At the r2SCAN+rVV10 with HSE06 band edges level, a MoxW1−xS2 (x = 0.5)/WSeS van der Waals heterostructure shows a barrier height for electrons going from the bottom layer to the top layer of 0.00400 eV. At the r2SCAN+rVV10 with HSE06 band edges level, a GaSe/TeO2 van der Waals heterostructure shows a barrier height for electrons going from the bottom layer to the top layer of -0.386 eV. According to r2SCAN+rVV10 with HSE06 band edges, a PtSeTe/ZrNBr van der Waals heterostructure has a barrier height for electrons going from the bottom layer to the top layer of 0.758 eV. According to r2SCAN+rVV10 with HSE06 band edges, a Mg(OH)2/PtSeTe van der Waals heterostructure has a barrier height for electrons going from the bottom layer to the top layer of 2.63 eV.